First-principles data

r2SCAN+SOC predicts that SbGa2AlP4 (P-4m2) has a total DOS at the Fermi energy of 0.404 states/eV per atom. PBEsol+D3 gives Au2 Sn1 Te4 Zn1 (I4̄2m) a total DOS at the Fermi energy of 0.211 states/eV per atom. GGA-PBE predicts that Nb1 Si6 Ta2 (C222) ((001) plane strained biaxially by -1.5%, remaining dimensions unchanged) has a total DOS at the Fermi energy of 0.364 states/eV per atom, a strain energy per atom of 9.559 meV per atom and a mean in-plane stress σ_∥ (positive = tensile) of -7.091 GPa. DFT-LDA gives Fe3 N1 Ni1 (Pm3̄m) (+1.5% strain along [110], no Poisson relaxation) a total DOS at the Fermi energy of 1.459 states/eV per atom, a spin polarization near E_F of -40.36 % and a max. atomic spin moment m_s of 1.909 μ_B. DFT-LDA predicts that Ge2 Pb1 Si1 (P3m1) ((0001) plane strained biaxially by +1.5%, remaining dimensions unchanged) has a total DOS at the Fermi energy of 0.259 states/eV per atom. GGA-PBEsol gives Nb1 O4 Ti1 (Cmmm) a total DOS at the Fermi energy of 0.622 states/eV per atom. DFT-LDA gives MnZnTe2 (R3m) (remark: not the ground state; doubtful) a total DOS at the Fermi energy of 0.444 states/eV per atom. GGA-PBE gives Au1 Li1 Se2 (C2/c) a total DOS at the Fermi energy of 0.141 states/eV per atom. rSCAN predicts that Ir1 Mo1 O6 (P4/mmm) (at 20 GPa) has a total DOS at the Fermi energy of 0.295 states/eV per atom. rev-vdW-DF2 predicts that hafnium trichloride (P3̄1m) has a total DOS at the Fermi energy of 0.745 states/eV per atom. r²SCAN predicts that rock-salt CdTe (Fm-3m) has a total DOS at the Fermi energy of 0.401 states/eV per atom and an average Fermi velocity of 4.609 10⁵ m/s. r²SCAN gives Au2 Ga1 Gd2 Sb1 (P6̄m2) a total DOS at the Fermi energy of 0.456 states/eV per atom and a max. atomic spin moment m_s of 7.116 μ_B. GGA-PBEsol gives Cs2CrCl4 (I4/mmm) (+2% biaxial strain in the (001) plane) a total DOS at the Fermi energy of 0.114 states/eV per atom, a spin polarization near E_F of 100 %, a max. atomic spin moment m_s of 3.636 μ_B, a strain energy per atom of 3.054 meV per atom and a mean in-plane stress σ_∥ (positive = tensile) of 0.909 GPa. GGA-PBEsol predicts that a sheet of WMoTe4 (+2% uniaxial strain along a shortest lattice vector) has a total DOS at the Fermi energy of 0.140 states/eV per atom, a strain energy per atom of 3.215 meV per atom and a uniaxial stress (tension positive) of 1.453 N/m. GGA-PBE predicts that Al2 Hf3 Ni1 Ti3 (Amm2) has a total DOS at the Fermi energy of 1.122 states/eV per atom. DFT-LDA predicts that Sn2GeTe3S2Se (P3m1) (on the lattice of Sn2PtTe3S2Se) has a total DOS at the Fermi energy of 0.530 states/eV per atom. GGA-PBE predicts that B2 N1 Sb1 (P3m1) has a total DOS at the Fermi energy of 0.230 states/eV per atom. optB88-vdW gives Pt1 Se1 Te1 (P3m1) (at 2 GPa) a total DOS at the Fermi energy of 0.348 states/eV per atom. GGA-PBEsol gives As2 Co2 La1 (I4/mmm) ((001) plane strained biaxially by +3%, remaining dimensions unchanged) a total DOS at the Fermi energy of 0.504 states/eV per atom, a spin polarization near E_F of 4.96 %, a max. atomic spin moment m_s of 0.858 μ_B and a mean in-plane stress σ_∥ (positive = tensile) of 7.876 GPa. DFT-LDA predicts that Co2 Fe2 Ni1 (I4mm) has a total DOS at the Fermi energy of 0.868 states/eV per atom, a spin polarization near E_F of -38.29 % and a max. atomic spin moment m_s of 2.351 μ_B. GGA-PBE gives Co2 Cu2 Ga1 In1 (P6̄m2) (remark: doubtful) a total DOS at the Fermi energy of 0.628 states/eV per atom and a spin polarization near E_F of -31.73 %. rSCAN predicts that Ag1 Ni1 V1 (Imm2) has a total DOS at the Fermi energy of 0.702 states/eV per atom and an average Fermi velocity of 3.299 10⁵ m/s. GGA-PBEsol predicts that Co2 Fe3 Ni2 (Cm) ((010) biaxial strain, ε = +4.5%) has a total DOS at the Fermi energy of 1.194 states/eV per atom, a spin polarization near E_F of -71.86 %, a max. atomic spin moment m_s of 2.695 μ_B, a strain energy per atom of 45.62 meV per atom and a mean in-plane stress σ_∥ (positive = tensile) of 13.20 GPa. r²SCAN gives InBNSb (P3m1) a total DOS at the Fermi energy of 0.130 states/eV per atom. r²SCAN gives MoP (P63/mmc) (-1.5% uniaxial strain along [1-100]) (remark: doubtful) a total DOS at the Fermi energy of 0.419 states/eV per atom. DFT-LDA gives Fe1 Nb1 Se4 (Cm) ((100) biaxial strain, ε = +1%) a total DOS at the Fermi energy of 0.361 states/eV per atom. RPBE gives Co3 Mo2 Pt3 (Pmmm) a total DOS at the Fermi energy of 1.212 states/eV per atom, a spin polarization near E_F of 24.50 % and a max. atomic spin moment m_s of 0.748 μ_B. r2SCAN+rVV10 gives Pt1 S4 V1 (P2/m) a total DOS at the Fermi energy of 0.415 states/eV per atom, a spin polarization near E_F of 65.75 % and a max. atomic spin moment m_s of 1.336 μ_B. DFT-LDA predicts that rhenium ditelluride (R3m) has a total DOS at the Fermi energy of 0.829 states/eV per atom and an average Fermi velocity of 2.431 10⁵ m/s. GGA-PBEsol gives N2 Nb1 Ta1 (P6̄m2) a total DOS at the Fermi energy of 0.187 states/eV per atom and an average Fermi velocity of 4.656 10⁵ m/s. GGA-PBE gives PtNiGeSi (Pmn21) (+2.25% biaxial strain in the (100) plane) a total DOS at the Fermi energy of 0.303 states/eV per atom. GGA-PBEsol gives Ni3 Pt1 (Pm3̄m) (same cell size and shape as MnNi₃) a total DOS at the Fermi energy of 1.671 states/eV per atom, a spin polarization near E_F of -60.46 % and a max. atomic spin moment m_s of 0.554 μ_B.